| Crystal | Space group | Case | Theory | Substitution energy E_sub [eV] |
|---|---|---|---|---|
| Ga₆AsN₅ | P31m | Ge atom occupying a Ga lattice site (site 2 of 3), sublattice concentration 1/18 | MACE-MPA-0+D3(BJ) (machine-learned potential) | 0.97 |